Simulation summary

Task: estimate the r²SCAN result for intermetallic Fe<sub>4</sub>Pd<sub>5</sub> (I4/mmm) (remark: doubtful: the cell's symmetry or starting geometry may have kept it from a lower structure).
Answer: lattice constant a 7.929 Å, lattice constant c 3.983 Å and mean distance to the nearest neighbour 2.601 Å

Task: estimate the r²SCAN result for a Hg-on-Ga substitution (HgGa) in Cr<sub>3</sub>GaN (chromium gallium nitride) (R-3m) (1-in-7 replacement).
Answer: lattice constant a 5.382 Å, lattice constant c 6.595 Å, mean distance from the doped site to its 12 nearest neighbours 2.756 Å and change in volume per atom 0.997 %

Q: What does r²SCAN give for intermetallic Y<sub>3</sub>Fe<sub>4</sub>Ga<sub>4</sub> (I-42m)?
A: The lattice constant a is 7.445 Å and the lattice constant c is 7.445 Å.

Task: estimate the r²SCAN result for SnGe<sub>2</sub>SiO<sub>8</sub> (Cmmm).
Answer: lattice constant a 6.218 Å, lattice constant b 6.336 Å and lattice constant c 5.847 Å

Q: What does r²SCAN give for Ge10Si5C (P1)?
A: The lattice constant a is 3.867 Å, the lattice constant b is 6.706 Å and the lattice constant c is 12.80 Å.

Task: estimate the r²SCAN result for Ti<sub>5</sub>Ga<sub>2</sub>C<sub>3</sub> (titanium gallium carbide) (R-3m).
Answer: lattice constant a 3.075 Å and lattice constant c 47.40 Å

Q: What does r²SCAN give for a Cd-on-Cu substitution (CdCu) in CuSbF<sub>6</sub> (cuprous hexafluoroantimonate) (P-31c) (1-in-6 replacement) (remark: doubtful: two programs disagree under PBEsol)?
A: The lattice constant a is 5.193 Å.

Task: estimate the r²SCAN result for an Au-on-Sn substitution (AuSn) in hexagonal Mn<sub>3</sub>Sn (P6<sub>3</sub>/mmc) (1-in-6 replacement).
Answer: lattice constant a 5.758 Å, lattice constant c 4.619 Å, mean distance from the doped site to its 12 nearest neighbours 2.846 Å and change in volume per atom 0.122 %

Task: estimate the GGA-PBEsol result for Sr<sub>6</sub>TiO<sub>8</sub> (strontium titanium oxide) (Fm-3m).
Answer: lattice constant a 9.954 Å

Task: estimate the r²SCAN result for AuSnSb (gold tin antimonide) (Pbca).
Answer: lattice constant a 6.717 Å, lattice constant b 6.812 Å, lattice constant c 13.26 Å, density 9.578 g/cm³, mean distance to the nearest neighbour 2.743 Å and shortest distance between two atoms 2.743 Å

Task: estimate the r²SCAN result for an Au-on-Ir substitution (AuIr) in Y<sub>2</sub>IrSi (yttrium iridium silicide) (C2) (1-in-7 replacement).
Answer: lattice constant a 4.140 Å, lattice constant b 10.58 Å, lattice constant c 4.047 Å, mean distance from the doped site to its 2 nearest neighbours 2.640 Å and change in volume per atom 0.766 %

Q: What does r²SCAN give for Sr<sub>2</sub>CuO<sub>2</sub>ClBr (I4mm)?
A: The lattice constant a is 3.960 Å and the lattice constant c is 16.89 Å.